Computed values

Crystal & System & Theory & Remark & Result \\
\hline
α-quartz SiO$_{2}$(0001) with 9.7 × 10¹⁴ F atoms/cm² & etch step (*O)2SiF2 + H(g) → (*O)SiHF2 + *O• (H• breaking the Si-O back bond, from the Si side), lateral cell size: 1.44 nm² & transition-state theory on HSE06-D3(BJ)//r2SCAN+rVV10 with a CCSD(T) cluster correction & this method missed its lab check on barriers; a lower path may exist; semilocal DFT tends to lower or remove radicals' barriers & common logarithm of the rate in s⁻¹ per empty site for crossing the barrier from the gas at 1 Torr and 25 °C -43.4; common logarithm of the rate in s⁻¹ per empty site for crossing the barrier from the gas at 1 Torr and 250 °C -22.4; common logarithm of the rate in s⁻¹ per empty site for crossing the barrier from the gas at 1 Torr and 600 °C -11.3 \\
(001)-oriented silicon with a chemisorbed hydrogen adlayer (2×1 reconstruction) & reaction GeH3SiH3(g) + H* → GeH3* + SiH4(g) (exchange with a surface group; the molecule's Ge atom gives one of its own H atoms to the leaving group, and takes the surface's) at a surface Si atom, computational cell spanning 2.36 nm^2 & transition-state theory on rev-vdW-DF2//r2SCAN+rVV10 & not checked against measurements & log_10 r for barrier crossing from the gas phase (r in s⁻¹ per unoccupied site, p = 1 Torr, T = 400 °C) -6.0; log_10 r for barrier crossing from the gas phase (r in s⁻¹ per unoccupied site, p = 1 Torr, T = 600 °C) -4.0; log_10 r for barrier crossing from the gas phase (r in s⁻¹ per unoccupied site, p = 1 Torr, T = 800 °C) -2.7; log_10 r for barrier crossing from the gas phase (r in s⁻¹ per unoccupied site, p = 1 Torr, T = 1000 °C) -1.8; lg(k/s⁻¹) for passage over the barrier from the adsorbed state at 400 °C 2.5; lg(k/s⁻¹) for passage over the barrier from the adsorbed state at 600 °C 4.9 \\